DFT results

compound; space group; theory; highest long-lived on-site d-electron moment in the paramagnetic (PM) phase [μ_B]; maximum instantaneous local moment of a d shell [μ_B]
MnAu5; C2/m; PBEsol+DMFT; 3.970; 4.044
Mn5Co6Ge; Immm; PBEsol+DMFT; 3.254; 3.477